Simulation summary

At the MACE-MPA-0 (machine-learned potential) level, TiZrSSe3 (P3m1) (remark: doubtful: it includes the strain energy of another functional's geometry) shows a formation energy of -1.26 eV/atom.
According to LDA, PbGeP2 (I-42d) (remark: doubtful: it includes the strain energy of another functional's geometry) has a formation energy of 0.14 eV/atom.
According to mBEEF, Cs₃Po₂Se₂Ta (#42) has a formation energy of -0.97 eV/atom.
According to PBEsol, AlB₂InP₂Sb₂ (#25) has a formation energy of 0.14 eV/atom.
According to MACE-MPA-0 (machine-learned potential), CoNi₄Pd (#216) has a formation energy of 0.14 eV/atom.
At the PBEsol level, NiNbAl2 (P4/mmm) shows a formation energy of -0.42 eV/atom.
According to HSE06, IrLa₂ (#164) has a formation energy of -0.68 eV/atom.
According to LDA, In₂SSn (#166) (remark: doubtful: it includes the strain energy of another functional's geometry) has a formation energy of -0.21 eV/atom.
According to LDA, CuHfMn₃Zn (#160) (remark: doubtful: it includes the strain energy of another functional's geometry) has a formation energy of -0.05 eV/atom.
At the r2SCAN+D3(BJ) level, KLi₂NaSe₂ (#99) shows a formation energy of -1.40 eV/atom.
At the LDA level, CaCN2 (R-3m) (remark: doubtful: it includes the strain energy of another functional's geometry) shows a formation energy of -1.21 eV/atom. In experiments on CaCN2 (R-3m), the formation enthalpy is -350.6 kJ/mol (F5_1, 298 K).
According to TM, Au2CrInO4 (C2/m) (remark: not the ground state; doubtful: it includes the strain energy of another functional's geometry) has a formation energy of -1.15 eV/atom.